DFT results

According to r²SCAN+rVV10, H$_4$NiO$_2$F$_2$ (C2/m, #12) has an average distance from the Ni site to its 4 nearest neighbors of 2.001 Å.
According to r²SCAN, In$_4$MnPd$_5$ (P4/mmm, #123) (at the lattice parameters of Mg$_4$MnPd$_5$) has a spin polarization near E$_F$ of -11.39 %.
At the BLYP level, CdLa5S8 (I-4) shows a calculated band-gap energy of 0.00 eV.
According to GGA-PBEsol, Cu3Te6BrCl2 (P1) (on the lattice of Au3Te6BrCl2) has a mean nearest-neighbour (NN) spacing of 2.525 Å and an average distance from the Cu site to its 4 nearest neighbors of 2.557 Å.